DFT results

At the DFT-LDA level, the (101) surface plane of WGe₂ in I4/mmm, tetragonal (15.3 Å film) shows a density of electronic states g(E) within roughly 0.2 eV on either side of the Fermi level of 0.405 states/eV per atom.
At the HSE level, a (100)-oriented film of ZrPd₂Cu (about 8 Å thick ({110} on the underlying tetragonal axes), with Au for the outermost Cu) shows a density of electronic states g(E) within roughly 0.2 eV on either side of the Fermi level of 0.651 states/eV per atom.
At the r²SCAN level, the (100) surface of BaMg2AgSi in I4mm (6.8 Å film) shows a density of electronic states g(E) within roughly 0.2 eV on either side of the Fermi level of 0.601 states/eV per atom.
At the HSEsol level, Sr2Au2Al in Fdd2 shows a density of electronic states g(E) within roughly 0.2 eV on either side of the Fermi level of 0.547 states/eV per atom.
At the GGA-PBEsol level, the (11-20) surface of TaW2MoP4 in P-6m2 (4.8 Å film) shows a density of electronic states g(E) within roughly 0.2 eV on either side of the Fermi level of 0.380 states/eV per atom.
At the DFT-LDA level, the (010) surface plane of Ca₂AlSi in Amm2, orthorhombic (11.1 Å film) shows a density of electronic states g(E) within roughly 0.2 eV on either side of the Fermi level of 0.482 states/eV per atom.
According to GGA-PBEsol, the (100) surface of ScNiAlN in P4/nmm (6.6 Å film) has a density of electronic states g(E) within roughly 0.2 eV on either side of the Fermi level of 0.565 states/eV per atom.
According to HSE03, the (100) surface of Pd3Ni in I4/mmm (7.6 Å film) (remark: doubtful: the cells may be in different spin or electronic states, so their differences needn't come from the stated change) has a density of electronic states g(E) within roughly 0.2 eV on either side of the Fermi level of 0.450 states/eV per atom, a spin polarisation of the electronic states near the Fermi level of -52.46 % and a highest spin moment of any atom of 1.568 μB.